When GaBiTe (Pm) is calculated with r²SCAN+rVV10, the theoretical band gap is 0.99 eV.